According to PBEsol ΔSCF on r2SCAN+rVV10 geometries, a C atom (in C11H24N3Zr; bonded to 3 H and N; C-N 1.44 Å; one of 2 alike) of reacted ZrCp(NMe2)3 (turned into C11H24N3Zr (with H from the slab, on O)) on am-SiO$_{2}$ with a surface OH concentration of 4.1 per nm² (adsorbate coverage of 0.69 per nm²) (remark: not checked against measurements; one small patch, and a learned potential made the glass; the surface is metastable, as it has a lower form; other products may be lower) has a C 1s core-level shift relative to C bonded to 3 H and N in gas-phase ZrCp(NMe2)3 of -0.43 eV.